Simulation summary

DFT-PBEsol run on Zr3Cd (No. 139) finished: computed energy gap = 0.00 eV
DD-r2SCANH with spin-orbit coupling run on BaCu2SnSe4 (Ama2) finished: computed energy gap = 1.51 eV [measured: band gap = 1.72 eV (orthorhombic)]